First-principles data

Compound, Space group, Theory, Result
C₆H₇NS₃, #11, HSE06+D3, calculated E_g (direct) 2.515 eV
CoMo₂W, #166, PET-OMat-S (machine-learned potential), formation energy from the elements 0.35 eV per atom